SrSc$_2$HfO$_6$ (P-3m1, No. 164); PET-OMat-S (machine-learned potential); elastic tensor component C$_{44}$: 51.94 GPa; Poisson's ratio from the Hill-averaged bulk and shear moduli: 0.338; longitudinal wave velocity of the polycrystalline aggregate: 6.219 km s⁻¹; v$_t$ (polycrystal): 3.079 km s⁻¹; Θ$_D$ (elastic): 428.7 K
MnCr2Se4 (P-1), -1% biaxial strain in the (001) plane; DFT (LDA); largest on-site spin moment: 4.180 Bohr magnetons
BaAuIn (P-6m2, No. 187); PET-MAD-S 1.6 (machine-learned potential); lowest zone-center optical phonon frequency (negative if imaginary): 63.57 cm⁻¹
ordered Mg$_{0.5}$Cd$_{0.5}$S (Pmmn, No. 59); DFT (r2SCAN); lowest zone-center optical phonon frequency (negative if imaginary): 64.47 cm⁻¹; direction-averaged lattice contribution to the thermal conductivity at room temperature: 3.502 W/(m K); Tr(κ$_L$)/3 at room temperature with zero isotopic mass variance: 3.520 W/(m K)